Calculated properties

According to r²SCAN, an O atom (bonded to 2 In and 1 Ga; 2.95 Å from the defect) at an O vacancy (charge 0; the missing O was bonded to 1 In and 3 Zn; nearest metals In at 1.6 Å, Zn at 1.8 Å, Zn at 2.2 Å, Zn at 2.6 Å and In at 3.2 Å) in non-crystalline InGaZnO$_{4}$ (remark: such values missed their lab check; a learned potential made the glass) has a ¹⁷O quadrupole coupling constant (C_Q) of -3.29 MHz and an asymmetry parameter of the nuclear quadrupole interaction of 0.71.